Compound & Space group & System & Functional & Remark & Result \\
\hline
(101) surface of α-cristobalite SiO2 with 4.9 Q³ silanols/nm² & - & band of the umbrella of CH3 bonded to N (6 modes per cell) at the reacting site before the step O-Mo(NMe2)3* → O-MoH(NMe2)2* + MeN=CH2 (earlier: Mo(NMe2)4 binds at O-H and loses NMe2 as HNMe2), lateral cell size 1.6 nm² & r²SCAN+rVV10 & not checked against measurements & infrared intensity (per cell, field normal to the surface) 1.6 km/mol \\
post-abstraction complex for Ta(CH3O)5 + NH2 → Ta(CH3O)4(HCHO) + NH3 (gas phase) & - & S = 1/2 & ωB97X-D3(BJ) & - & C-H distance (bond that the reaction breaks) 2.36 Å; C-H Mayer bond order (bond that the reaction breaks) 0.10; N-H distance (bond that the reaction forms) 1.02 Å; N-H Mayer bond order (bond that the reaction forms) 0.93 \\
near-interfacial V_O defect with one F atom added, a-HfO2 on a-SiO2 & - & 5.5 Å into the a-HfO2 from interface 1 & HSE06 & one site in one model; not checked against measurements & binding energy (positive if bound) relative to interstitial F 4.7 Å into the amorphous HfO2 (Fermi level at the CBM of amorphous HfO2) -0.82 eV \\
hexagonal Al3Ir & P63/mmc, No. 194 & freestanding 1.49-nm-thick (11-20)-oriented thin film, 7-atomic-layer film with current flowing along [0001] at 300 K & PBEsol on rescaled r²SCAN geometries & not checked against measurements & ballistic conductance per width 4.23 G₀/nm; ballistic conductance per cross-sectional area 0.219 ×10¹⁵ S/m²; ratio to the bulk's ballistic conductance per area 0.559; ratio to the bulk's conductivity (at the same constant relaxation time) 0.491 \\
the aqueous cleavage of the Si-N bond of SiF3-N(SiH3)2 (a cluster model of silicon nitride) by F⁻ & - & 1 further explicit water, etchant at 1 mol/L, associative path & ωB97M-V/SMD//B3LYP-D4 & this method missed its lab check; with so few waters the separated reactants lie too high, so the etchant seems too reactive & electronic energy of the reactant complex relative to the separated reactants -11.6 kJ/mol; electronic energy of the first transition state relative to the separated reactants (Si-F forms) -11.3 kJ/mol; electronic energy of the first intermediate relative to the separated reactants (adduct) -129.8 kJ/mol; electronic energy of the second transition state relative to the separated reactants (Si-O forms) -103.4 kJ/mol; electronic energy of the second intermediate relative to the separated reactants (adduct) -112.1 kJ/mol; electronic energy of the third transition state relative to the separated reactants (H transfer) -60.8 kJ/mol \\
anatase TiO2(001) ALD starting surface with 4.7 terminal hydroxyls (OH) per nm² & - & reaction O-H* + O-Ti(OMe)3* → (O)2Ti(OMe)2* + MeOH (later ligand exchange; following O-H* + Ti(OMe)4 → O-Ti(OMe)3* + MeOH; the grafted Ti is bonded to one O and one OH of the surface), 1.28 nm² slab cell & r²SCAN+rVV10 & this method missed its lab check on barriers; may be largely strain & activation barrier 0.65 eV; reverse barrier (from the adsorbed products) 0.03 eV \\
the gas-phase protolysis NbF2I3 + HI → NbFI4 + HF & - & - & ωB97M-V//ωB97X-D3(BJ) & this method missed its lab check on transition metals' reaction enthalpies & reaction enthalpy at 298 K 54.2 kJ/mol; Gibbs energy of reaction at 100 °C and 1 bar 56.0 kJ/mol; Gibbs energy of reaction at 200 °C and 1 bar 57.0 kJ/mol; Gibbs energy of reaction at 300 °C and 1 bar 58.1 kJ/mol; Gibbs energy of reaction at 400 °C and 1 bar 59.2 kJ/mol \\
the gas-phase ligand exchange Cu(P(CH3)3)(acac) + AlCl3 → Cu(P(CH3)3)Cl + Al(acac)Cl2 & - & acac: acetylacetonate & PBE0-D3(BJ)//ωB97X-D3(BJ) & not checked against measurements & reaction enthalpy at 298 K -183.8 kJ/mol \\
Mg,W-codoped polar orthorhombic HfO2 (Pca2₁) with 3.12% Mg and 3.12% W on the cation sites & - & stress-free boundary conditions, one quasirandom Hf30MgWO64 simulation cell, whole-cell polarization switching that swaps polar and spacer layers & r2SCAN & not checked against measurements & switching barrier 43.0 meV per formula unit; energy of the reversed state relative to the start, with the dopants left in place -1.3 meV per formula unit; spontaneous polarization (half the charge switched along c) 51.0 μC/cm² \\
tetragonal tantalum phosphide & I41md, No. 109 & freestanding [110]-oriented nanowire, 1.57 nm in diameter,, wire stoichiometry Ta29P29, 58 atoms in the 1D unit cell, temperature 300 K, axial current flow & r2SCAN & not checked against measurements; partly reconstructed from the ideal cut; magnetic here, unlike the bulk, perhaps spuriously; another spin state competes & ballistic conductance (Fermi level shifted by -0.2 eV) 4.38 G₀; ballistic conductance (Fermi level shifted by -0.1 eV) 3.93 G₀; ballistic conductance (Fermi level shifted by +0.1 eV) 5.29 G₀; ballistic conductance (Fermi level shifted by +0.2 eV) 5.90 G₀ \\
near-interfacial V_O defect with one Cl atom added, a-La2O3 on a-SiO2 & - & 1.8 Å into the a-La2O3 from interface 1 & HISS & one site in one model; the defect moves or rebonds away from this site; a lower structure may be missing; includes a wider rearrangement of the stack; not checked against measurements & passivation reaction energy (negative if exothermic) exchanging atoms with Cl2 molecules (Fermi level at mid-gap of amorphous La2O3) -2.12 eV; passivation reaction energy (negative if exothermic) from HCl, releasing 1/2 H2 (Fermi level at mid-gap of amorphous La2O3) -1.11 eV \\
Ba+Ta co-substituted ZrO2 with the tetragonal P42/nmc structure (cation-site fractions: 6.25% Ba, 12.5% Ta) & - & relaxed lattice parameters and positions (zero stress), one Zr26Ta4Ba2O64 SQS, no configurational averaging & HSE06 & not checked against measurements; the tetragonal cell is distorted, and is tetragonal only on average & calculated band gap (counting any defect levels) 5.07 eV \\
α-aluminum oxide & - & Ca_Al–Zr_Al center, charge +1, spin 1/2, about C1 symmetry, nucleus: Al with 6 O at 1.85 to 1.98 Å, 1.87 Å from the atom with the most spin & r²SCAN on HSE06 geometries & the sign means little, as η is near 1 & quadrupole coupling eQVzz/h of ²⁷Al 1.29 MHz \\
zero-bias junction of FE ZrO2(001) (Pca2_1) with Ti-terminated TiN(111) on both sides & - & 8 cation planes thick, rock-salt TiN strained to fit the film, abrupt single-domain model, polarization counted from cubic fluorite, with 1/2 O removed and 1/2 F added for each outermost cation at its top interface, at the bottom electrode & PBEsol with a finer k-mesh on r²SCAN+rVV10 geometries & the same calculation in r2SCAN+rVV10 missed its lab check; a band edge is near the Fermi level in r2SCAN+rVV10, so carriers may spill into the film; electrons in the film probably pin an interface's barrier; includes any change in the interface's bonding & change in the electron barrier on polarization switching (pointing away from the electrode minus toward it) 0.48 eV \\
the reaction SiH3Cl* → SiH3* + Cl* on Ni-terminated δ-Ni2Si(100) (axes b < a < c) precovered with 5.7 CO per nm² & - & 1.05 nm² cell & optB88-vdW//rev-vdW-DF2 & the same calculation in rev-vdW-DF2 missed its lab check on clean surfaces' barriers; the barrier may be too high, as the path starts above the reactants' lowest state; the layer rearranges into a higher form than its reference, and a lower one may exist; no saddle was found on the path & energy of the proposed path's top relative to the gas-phase reactant -0.44 eV; energy of the proposed path's top less that on the clean surface, both relative to the gas 0.61 eV \\
the aqueous cleavage of the Si-O bond of SiF3-OSi(OH)3 (a cluster model of SiO2) by acid hydrolysis with H3O⁺ & - & no further explicit waters, etchant at 1 mol/L, associative path & ωB97M-V/C-PCM//B3LYP-D4 & this method missed its lab check; with so few waters the barrier may be far off & Gibbs energy barrier at 25 °C (largest rise from the reactants or any minimum reached first) 89.9 kJ/mol; log10 of the Eyring rate per bond in s⁻¹ (25 °C, 1 mol/L of etchant) -3.0 \\
amorphous oxide of In and Zn in the atomic ratio 1:5 & - & Zn atom (bonded to 4 O; 3.75 Å from the defect) at interstitial H (charge -1; as a hydroxyl; nearest metals Zn at 2.4 Å, Zn at 2.6 Å, Zn at 2.7 Å, Zn at 2.9 Å and Zn at 3.0 Å) & HSE06 on r²SCAN geometries & such values missed their lab check; a learned potential made the glass; it may ionize in a larger cell; metals trap two of the electrons, and in HSE06 such forms are almost never as stable as charge +1 & quadrupole coupling C_Q of ⁶⁷Zn 23.0 MHz \\
amorphous oxide of Ga and Zn in the atomic ratio 1:1 & - & Ga atom (neighbours O at 1.81, 1.88, 1.92, 2.04 and 2.08 Å; nearest metal Ga at 2.88 Å; 4.88 Å from the defect) at an O vacancy (charge +1; the missing O was bonded to 2 Ga and 1 Zn; nearest metals Ga at 1.6 Å, Ga at 2.0 Å, Zn at 2.4 Å, Zn at 3.1 Å and Zn at 3.2 Å) & HSE06 on r²SCAN geometries & a learned potential made the glass; this form is never the stable one in HSE06 & net s spin on the atom (in its PAW sphere) 0.002 electrons; net p spin on the atom (in its PAW sphere) 0.003 electrons; net d spin on the atom (in its PAW sphere) 0.002 electrons \\
cubic magnesium oxide & Fm-3m, No. 225 & N_O–Ti_Mg center, charge -1, spin 1, about C2 symmetry, nucleus: Ti with 1 N at 2.08 Å and 5 O at 2.19 to 2.20 Å, part of the defect and with the most spin & DD-PBE0 on HSE06 geometries & transition-metal guests' couplings missed their lab check; much of the isotropic part may be the PAW potential's error; the orbital term is left out, and may be large & isotropic ⁴⁷Ti hyperfine coupling a 40.4 MHz \\
gas-phase proton-transfer reaction WBr5 + HI → WBr4I + HBr & - & - & PBE0-D3(BJ)//ωB97X-D3(BJ) & the same calculation in ωB97M-V missed its lab check on transition metals' reaction enthalpies; strong spin-orbit coupling is left out & reaction enthalpy at 298 K -1.5 kJ/mol \\
(100) TiO2/HfO2 SL (anatase) & - & 2 and 1 cation planes in turn, stress-free, space group Imma, the ideal anatase cell's axes & PBEsol on r²SCAN+rVV10 geometries & not checked against measurements; functionals give different space groups & mean Born effective charge of Ti along a 6.18 e; mean Born effective charge of Ti along b 6.24 e; mean Born effective charge of Ti along c 5.65 e; mean Born effective charge of Hf along a 6.11 e; mean Born effective charge of Hf along b 5.43 e; mean Born effective charge of Hf along c 5.15 e \\
the gas-phase dissociative electron attachment e⁻ + WOCl4(OH2) → WCl4(OH2) + O⁻ & - & - & CCSD(T)//ωB97X-D3(BJ) & not checked against measurements; some of this molecule's thresholds have a large triples correction & thermochemical threshold energy at 0 K 4.71 eV \\
hexagonal pentatitanium trisilicide & P63/mcm, No. 193 & H_i, ground-state configuration, H adjacent to 6 Ti, H2 gas as the H reservoir & r2SCAN & not checked against measurements & solution energy (without zero-point energy) -0.62 eV; solution energy (with zero-point energy) -0.62 eV \\
CHOH adsorbed on a (110) molybdenum surface already carrying 2.3 acetylacetonate groups per square nanometer & - & 1.75 nm² cell, acac: acetylacetonate & RPBE//rev-vdW-DF2 & the same calculation in rev-vdW-DF2 missed its lab check on clean surfaces; an adsorbed state may be short-lived; the layer has a lower arrangement that the search missed; the clean surface's cell may differ in width & change in adsorption energy from the clean surface (positive if weaker) 0.28 eV \\
amorphous HfO2 with a surface OH density of 6.7 nm⁻² & - & surface O atom (bonded to H and Hf, and to Si of the adsorbate; 1.3 Å below the adsorbate-free surface's top heavy atom) beside intact adsorbed SiH2, at a coverage of 0.84/nm² & r²SCAN ΔSCF on r²SCAN+rVV10 geometries & its lab check passed, but had no case like this; one small patch, and a learned potential made the glass; at best metastable, as a reacted form is lower; a bond of the surface opens & core-level O 1s binding energy (from the vacuum level of the adsorbate-free surface, calibrated to one measured line) 537.05 eV; core-level O 1s binding-energy shift (relative to the substrate's own line) 2.70 eV; initial-state part of the O 1s shift (relative to the substrate's own line) 1.49 eV; final-state (screening) part of the O 1s shift (relative to the substrate's own line) 1.21 eV \\
Ga3AlP4 & P-43m & C on Al's site, an ordered alloy & r2SCAN & - & Bader charge of the C atom (defect charge +1) -1.06 e; Bader charge of the C atom (defect charge 0) -1.41 e; Bader charge of the C atom (defect charge -1) -1.79 e \\
MgCp2 adsorbed on bare InP(110) & - & coverage 0.68 × 10¹⁴ cm⁻², molecular state & r²SCAN+rVV10 & partly dissociated, with a bond stretched by over 18% & shortest bond from adsorbate Mg to surface P 2.50 Å; shortest bond from adsorbate C to surface In 2.42 Å; largest change in Mg-C bond length on adsorption 1.457 Å; largest change in C-C bond length on adsorption -0.029 Å \\
Hf & P63/mmc & Ru on Hf's site at the I2 stacking fault on (0001) & PBEsol on r²SCAN geometries & not checked against measurements; a lower structure may be missing & segregation energy (on the site nearest the fault plane, negative if bound) 0.048 eV; segregation energy (on the lowest site near the fault, negative if bound) -0.170 eV \\
non-crystalline In2O3 & - & O atom (neighbours In at 2.10 Å (which has 6 O), In at 2.24 Å (6 O), In at 2.31 Å (6 O), In at 2.31 Å (6 O)), defect-free quenched configuration #5, spectral broadening 1 eV, measured ZnO peak used as the energy calibration standard & r²SCAN with half a core hole & not checked against measurements; a learned potential made the glass & peak cross-section of the O K-edge absorption (1st of 2 peaks) 1.25 Mb; peak cross-section of the O K-edge absorption (2nd of 2 peaks) 0.89 Mb \\
ferroelectric orthorhombic (Pca2_1) Hf0.5Zr0.5O2(111) sandwiched between short-circuited Ir(111) electrodes & - & 6 cation planes thick, ordered alloy, fcc Ir strained to fit the film, abrupt single-domain model, polarization counted from cubic fluorite, polarized from bottom to top, with one O vacancy just under cation plane 3 from the bottom (by its place in the cubic fluorite), on a site that is threefold in the bulk, one per 45 Å², neutral cell, planes counted from the interface that the polarization points away from & r²SCAN+rVV10 & not checked against measurements & density of states at the Fermi level in cation plane 1 0.066 per eV per cation; density of states at the Fermi level in cation plane 2 0.0033 per eV per cation; density of states at the Fermi level in cation plane 3 0.00031 per eV per cation; density of states at the Fermi level in cation plane 4 0.00024 per eV per cation; density of states at the Fermi level in cation plane 5 0.0039 per eV per cation; density of states at the Fermi level in cation plane 6 0.069 per eV per cation \\
gas-phase proton-transfer reaction Ti(CH3O)Br3 + CH3OH → Ti(CH3O)2Br2 + HBr & - & - & PBE0-D3(BJ)//ωB97X-D3(BJ) & the same calculation in ωB97M-V missed its lab check on transition metals' reaction enthalpies & reaction enthalpy at 298 K 2.9 kJ/mol \\
Mn in the Σ19 (331)[1-10] symmetrical tilt grain boundary of fcc Cu & - & solute in place of Cu, solute density per area 0.9 nm⁻² & LDA + Landauer transport & the same calculation in r2SCAN missed its lab check on pure metals' clean boundaries; the functionals differ widely on the added resistance; what a magnetic solute adds depends strongly on the functional; may not be converged & specific resistance of one spin channel alone (spin up) 0.494 fΩ m²; specific resistance of one spin channel alone (spin down) 0.660 fΩ m² \\